Simulation summary

At the SevenNet-l3i5+D3(BJ) (machine-learned potential) level, Ge substituting for Ga (site 2 of 2) in In2Ga2SSe3 in P3m1 (1 in 8) shows a substitution energy of 0.77 eV.
At the WC level, Mn2SbBi in P-6m2 (remark: doubtful: it includes the strain energy of another functional's geometry) shows a formation energy of 0.17 eV per atom.